First-principles data

1. polar Pca2₁ phase of Hf0.5Zr0.5O2 with 6.25 cat.% Mg and compensating vacancies on 3.12% of O sites, (111) growth plane, 0% biaxial strain, disorder represented by a single quasi-random Hf15Zr15Mg2O62 supercell: GGA-PBEsol (remark: not checked against measurements) cell length a 5.224 angstrom, lattice parameter b 5.046 angstrom, c lattice parameter 5.058 angstrom
2. gaseous c-C3F6, name: hexafluorocyclopropane: ωB97M-V//ωB97X-D3(BJ) vertical ionization energy 12.07 eV, adiabatic electron affinity EA_ad 0.24 eV
3. the reaction C2H4* → 2 CH2* on Pt(111): RPBE//rev-vdW-DF2 activation energy from the adsorbed reactant 2.12 eV, transition-state energy referenced to the vapor-phase reactant 1.40 eV
4. reaction Ni(iPr-amd)* → Ni(CH3CH(CH3)NC(CH2)NCH(CH3)CH3)* + H* on Ni/Si-terminated NiSi(111), iPr-amd: N,N'-diisopropylacetamidinate: harmonic transition-state theory on optB88-vdW//rev-vdW-DF2 (remark: the same calculation in rev-vdW-DF2 missed its lab check on barriers) log10 of the rate constant of the forward reaction in s⁻¹ at 200 °C -3.5, log10 of the rate constant of the forward reaction in s⁻¹ at 300 °C -0.8, log10 of the rate constant of the forward reaction in s⁻¹ at 400 °C 1.2, log10 of the site-normalized backward rate constant in s⁻¹ at unit coverages, 300 °C -0.5
5. free pair of neutral helium and titanium atoms, spin-polarized (unrestricted), lowest state found: scalar-relativistic MP2 (remark: unlike r2SCAN's) Nα − Nβ at R = 0.25 Å 2, Nα − Nβ at R = 0.3 Å 2, Nα − Nβ at R = 0.35 Å 2, Nα − Nβ at R = 1.1 Å 2, Nα − Nβ at R = 1.2 Å 2, Nα − Nβ at R = 1.3 Å 2
6. AlClI3(ads) on CoAl(110) with Al/Co termination: optB88-vdW//rev-vdW-DF2 (remark: the same calculation in rev-vdW-DF2 missed its lab check; some starts fell apart, so it may be short-lived) ΔE_form (ref. Al(s), HCl(g), HI(g), H2(g)) -6.95 eV
7. lone Cu atom on a substrate-free h-BN monolayer having a divacancy: RPBE on r2SCAN+rVV10 geometries (remark: the same calculation in r2SCAN+rVV10 missed its lab check) Eb at the lowest-energy site, relative to the free atom (positive = bound) 5.35 eV, ΔE at the most stable site, relative to an adatom on the defect-free sheet -5.47 eV
8. HfCl4 adsorbed on GaN(0001), with H on three in four of the top Ga atoms, adsorbed without dissociation, 0.95/nm²: r2SCAN+rVV10 (remark: the slab has an unscreened polarization field; a bond of the surface opens) surface preparation energy (distortion to the adsorption geometry) 0.86 eV, deformation energy of the adsorbate 0.95 eV, interaction energy of adsorbate and substrate frozen in their adsorbed geometries -3.98 eV, dispersion component of the adsorption energy from the nonlocal correlation functional -0.54 eV, zero-point vibrational energy difference upon adsorption 0.02 eV, harmonic wavenumber of the highest-frequency adsorbate mode 386 cm⁻¹
9. (0001) surface of Hf: GGA-PBEsol work function Φ 4.4 eV
10. decomposition of surface-bound CH3CNHCH to surface-bound CH3CNHC and hydrogen adatom on Rh(111): RPBE//rev-vdW-DF2 (remark: not checked against measurements) energy of reaction with all species adsorbed separately 0.19 eV
11. tetragonal (P42/nmc) Hf0.5Zr0.5O2 with Ga on 6.25% of the cation sites and compensating vacancies on 1.56% of the O sites, clamped to the polar phase's (111) plane at -2% biaxial strain, in its own lowest orientation, one quasi-random Hf15Zr15Ga2O63 cell: r²SCAN (remark: not checked against measurements; the tetragonal cell is distorted, and is tetragonal only on average; the cell is held, and may deform if free) orientationally averaged ε∞ 4.74
12. the gas-phase dissociative ionization e⁻ + CHCl2Br → CHClBr + Cl⁺ + 2 e⁻: r2SCAN-D4//ωB97X-D3(BJ) minimum energy thermochemically required for the reaction at 0 K 16.02 eV
13. Si at the Σ3 (111)[1-10] symmetric tilt grain boundary in bcc Mo, one solute atom per 0.69 nm²: r²SCAN (remark: not checked against measurements) energy change on moving the solute from a substitutional site in bulk Mo to its most stable site on either fracture surface -1.20 eV
14. polar orthorhombic (Pca21) ZrO2 with Tb on 6.25% of the cation sites and compensating vacancies on 1.56% of the O sites, stress-free, one quasi-random Zr30Tb2O63 cell, single domain, axis 1 the long one and 3 along the polarization as counted from fluorite: HSE (remark: not checked against measurements) 33 component of the piezoelectric stress tensor e -0.89 C/m2, 31 component of the piezoelectric stress tensor e -1.15 C/m2, 32 component of the piezoelectric stress tensor e -1.48 C/m2, 15 component of the piezoelectric stress tensor e -0.11 C/m2, 24 component of the piezoelectric stress tensor e 0.75 C/m2
15. gas-phase dissociative ionization e⁻ + Nb(NtBu)H → NbH⁺ + NtBu + 2 e⁻: ωB97M-V//ωB97X-D3(BJ) (remark: not checked against measurements; unsure, as CCSD(T) disagrees) minimum energy thermochemically required for the reaction at 0 K 12.19 eV
16. gaseous tBuSH, name: tert-butanethiol: B2GP-PLYP-D3(BJ)//ωB97X-D3(BJ) (remark: not checked against measurements; the ion is at best metastable) adiabatic electron affinity (optimised anion fragmented but still loosely held together) -0.52 eV, negative-ion vertical detachment energy (ion made up of loosely held fragments) 2.45 eV
17. O vacancy in the vicinity of the a-InGaZnO4/a-SiO2 interface, 5.5 Å into the amorphous SiO2 from interface 1, total charge 0, reaction: Si-Si + H2 → Si-H + H-Si: r²SCAN (remark: one path at one site in one model; may include a change elsewhere in the stack; not checked against measurements) energy of the initial state with respect to the neutral site plus free H2 -0.05 eV, energy at the top of the minimum-energy path relative to the unreacted neutral site and isolated H2 2.19 eV, energy of the final state with respect to the neutral site plus free H2 -0.45 eV
18. GaAs (001) (clean, c(4x4) beta reconstruction), neutral Sn atom on Ga's site, in-plane supercell area 1.28 nm²: r2SCAN+rVV10 (remark: this method missed its lab check) segregation energy from the ninth atomic layer to the third atomic layer (negative if favourable) -0.70 eV, segregation energy from the ninth atomic layer to the fifth atomic layer (negative if favourable) -0.32 eV, segregation energy from the ninth atomic layer to the seventh atomic layer (negative if favourable) -0.14 eV
19. LiRuIn2 (space group Fm-3m): r²SCAN (remark: not checked against measurements) Li s-orbital share of the PDOS at EF 1 %, Li-p fraction of the projected DOS at the Fermi energy 1 %, Ru s-orbital share of the PDOS at EF 3 %, Ru-p fraction of the projected DOS at the Fermi energy 2 %, Ru d-orbital share of the PDOS at EF 58 %, In s-orbital share of the PDOS at EF 3 %
20. fluorine substituting for oxygen in amorphous indium gallium zinc oxide (In:Ga:Zn = 1:2:1), site-averaged (n = 4), defect anion environment 1 Ga + 1 Zn, EF at the conduction band minimum, reference states ½F2 and ½O2: HSE (remark: a learned potential made the glass; not checked against measurements; some of its traps are shallow in r2SCAN, and may ionise in a larger cell) defect formation energy E^f[X^q] for q = -1 0.44 eV
21. bimolecular gas-phase addition step SiH4 + MoO2F2 → MoO(SiH3)(OH)F2: ωB97X-D3(BJ) change in entropy from reactants to products at 298 K and 1 bar -118.8 J/(mol K), reaction zero-point energy change ΔE_ZPE 9.9 kJ mol⁻¹
22. an O vacancy holding one H in amorphous Ga-Zn oxide (Ga:Zn = 5:1), charge -1, with H bonded to Ga at 1.70 Å, Zn at 1.72 Å, and 2.45 Å from the nearest O: r²SCAN (remark: a learned potential made the glass; this method's wavenumbers just missed their lab check) highest harmonic vibrational frequency of H 1441 cm⁻¹, q_Bader(H) -0.46 e
23. loss of one Br atom from adsorbed SiBr2Cl to the surface, forming SiBrCl* and Br*, on Si-terminated MoSi2(112) in the tetragonal phase: rev-vdW-DF2 (remark: this method missed its lab check) activation energy from the adsorbed reactant 0.10 eV
24. clean (100) surface of TiN, surface Ti atom (bonded to 5 N, and to O of the adsorbate; 0.2 Å above the adsorbate-free surface's top heavy atom) beside intact adsorbed MeCHO, 0.86 nm⁻² coverage: r2SCAN on r2SCAN+rVV10 geometries ground-state Bader charge of Ti 2.01 e, Ti Bader charge (core-hole state, incl. hole charge) 1.65 e